Computed values

PbB<sub>2</sub>HfO<sub>6</sub> [R-3] was studied in r2SCAN, where its length of lattice vector a equals 5.062 Å, its lattice constant c equals 16.54 Å, its mass density equals 6.831 g/cm3 and its nearest-neighbor distance averaged over all atoms equals 1.569 Å.
Within PET-MAD-S 1.6 (machine-learned potential), MgHg<sub>2</sub>Zn<sub>3</sub>Se<sub>6</sub> [Pmm2] is found to have a bulk modulus K of 53 GPa.